Computed values

Formula & Space group & Theory & V/N [Å³/atom] \\
\hline
AsBiCdO$_{5}$ & #2 & r²SCAN & 15 \\
In$_{4}$Na$_{4}$Po$_{3}$Te & #8 & PBEsol & 33 \\
CMo$_{3}$N$_{5}$Ti$_{3}$ & #156 & PBEsol & 10 \\
AgLi$_{2}$PSe$_{4}$ & #121 & PBEsol & 23 \\